Crystal  Functional  Remark  Density [g/cm^3]  E [GPa]  Average cation coordination number  Mean bond length ⟨d⟩ [Å]  Formation energy relative to the pure elements [eV/atom]
amorphous Hf₀.₉Lu₀.₁O₁.₀₂N₀.₆₂  r2SCAN+rVV10  a learned potential made the glass  9.938  159  5.99  2.144  -2.95